Calculated properties

a photodiode's simulation (drift-diffusion, with HSE06's gap and AMSET on r²SCAN's bands) gives the potassium sodium zinc arsenide KNaZn2As2 (space group #164) (wavelength: 630, thickness: 600, diameter: 10, bias: 0.5, gap: HSE06, bands: semilocal) a bandwidth (BW) as a photodiode of 54.73 GHz, a QE (λ = 630 nm) of 100 %, a bandwidth-efficiency product (BEP) of 54.70 GHz and a saturation photocurrent per unit area of 5361.8 A/cm².

a photodiode's simulation (drift-diffusion, with HSE06's gap and AMSET on r²SCAN's bands) predicts that β-CdP2 (remark: for evenly absorbed light, since the calculation absorbs none) has a bandwidth (BW) as a photodiode of 3.28 GHz and a saturation photocurrent per unit area of 639.2 A/cm².

a photodiode's simulation (drift-diffusion, with HSE06's gap and carriers and r²SCAN+rVV10's spectrum) predicts that CaPb4Te5 (space group C2/m) (wavelength: 850, thickness: 600, diameter: 5, bias: 1.2, gap: HSE06, bands: hse06) has a bandwidth (BW) as a photodiode of 32.97 GHz, a QE (λ = 850 nm) of 100 %, a bandwidth-efficiency product (BEP) of 32.97 GHz and a saturation photocurrent per unit area of 18150.6 A/cm².

a photodiode's simulation (drift-diffusion, with HSE06's gap and AMSET on r²SCAN's bands) gives the scandium aluminum nitride ScAlN2 (space group #26) a bandwidth (BW) as a photodiode of 1.90 GHz, a bandwidth-efficiency product (BEP) of 1.90 GHz, a saturation photocurrent per unit area of 167.9 A/cm² and a QE (λ = 193 nm) of 100 %.

a photodiode's simulation (drift-diffusion from r²SCAN+rVV10 and HSE06, with an input set by hand) predicts that the mercury cadmium bromide HgCdBr4 (space group #166) (wavelength: 355, thickness: 2000, diameter: 50, bias: 3, gap: HSE06, bands: semilocal, hole mobility: 2.1) (remark: with an input set by hand) has a bandwidth (BW) as a photodiode of 1.07 GHz, a QE (λ = 355 nm) of 97 %, a bandwidth-efficiency product (BEP) of 1.04 GHz and a saturation photocurrent per unit area of 99.4 A/cm².

a photodiode's simulation (drift-diffusion, with HSE06's gap and carriers and r²SCAN's spectrum) predicts that HgGaAlGeAs4 (space group #7) has a bandwidth (BW) as a photodiode of 59.26 GHz, a bandwidth-efficiency product (BEP) of 47.54 GHz, a saturation photocurrent per unit area of 21336.2 A/cm² and a QE (λ = 940 nm) of 80 %.

a photodiode's simulation (drift-diffusion, with HSE06's gap and AMSET on r²SCAN's bands) gives the bismuth zinc aluminum sulfide BiZnAlS4 (space group #126) (wavelength: 355, thickness: 2000, diameter: 80, bias: 5, gap: HSE06, bands: semilocal) a bandwidth (BW) as a photodiode of 1.38 GHz, a QE (λ = 355 nm) of 100 %, a bandwidth-efficiency product (BEP) of 1.38 GHz and a saturation photocurrent per unit area of 252.4 A/cm².

a photodiode's simulation (drift-diffusion, with HSE06's gap and AMSET on r²SCAN's bands) gives Al4As2S3 (space group #36) (wavelength: 266, thickness: 1200, diameter: 40, bias: 3, gap: HSE06, bands: semilocal) a bandwidth (BW) as a photodiode of 13.78 GHz, a QE (λ = 266 nm) of 100 %, a bandwidth-efficiency product (BEP) of 13.78 GHz and a saturation photocurrent per unit area of 1076.8 A/cm².